First-principles data

TiPtS4 (space group P2/m), at 4.5 GPa | LDA (VWN) | calculated VBM–CBM gap 0.00 eV
face-centered cubic Rh | PBEsol | D(E) averaged from about 0.2 eV below to about 0.2 eV above EF 1.258 states/eV per atom | average vF 6.247 10⁵ m/s | polycrystalline shear modulus in the Voigt-Reuss-Hill approximation 176.0 GPa | aggregate Young's modulus Y (VRH) 441.0 GPa | elastic constant C11 473.1 GPa | elastic constant C12 209.4 GPa [experiment: shear modulus = 150 GPa (298 K), Young's modulus = 386 GPa (293 K, 99% purity), C11 = 413 GPa (fcc, 300 K), C12 = 194 GPa (fcc, 300 K)]
Al4P3N (space group P-43m) | PBE (remark: without LO-TO splitting) | highest-frequency Γ mode without LO–TO splitting 496 cm^-1
W2Mo2SSe7 (space group P3m1), -0.8% biaxial strain in the (0001) plane | GFN1-xTB (tight binding) (remark: doubtful) | me* 1.19 m_e
Li2MnCoP2 (space group P-4m2) | AM05 | volume per atom 13.0 A^3/atom
Pb5Zr3Ti2O15 (space group Cm) | r2SCAN+rVV10 | calculated min. direct gap 3.088 eV
defect chalcopyrite HgGa2Se4 | r2SCAN (remark: without LO-TO splitting) | highest-frequency Γ mode without LO–TO splitting 254 cm^-1
MoRu (space group P4/mmm) | PET-OMAD-S (machine-learned potential) | volume per atom 14.3 A^3/atom